Simulation summary

| compound | system | method | remark | forward barrier E_a,fwd, referenced to the adsorbed reactant [eV] |
|---|---|---|---|---|
| decomposition of adsorbed MoO(NH)(OH) to adsorbed MoO(NH) and OH over the Mo/N-terminated (001) surface of β-Mo2N | - | optB88-vdW//rev-vdW-DF2 | the same calculation in rev-vdW-DF2 missed its lab check; the program warned about an electronic state | 0.51 |
| the reaction CH3OH* → CH3O* + H* on Mo(110) precovered with 10.7 F per nm² | 1.12 nm² cell | r²SCAN+rVV10//rev-vdW-DF2 | the same calculation in rev-vdW-DF2 missed its lab check on clean surfaces' barriers; the layer rearranges into a lower form than its reference; the layer has a lower arrangement that the search missed; the barrier may be too high, as the path starts above the reactants' lowest state; counts from the reactant's rearranged layer; the top may be too high, as its layer is in a higher form than the reactant's | 0.68 |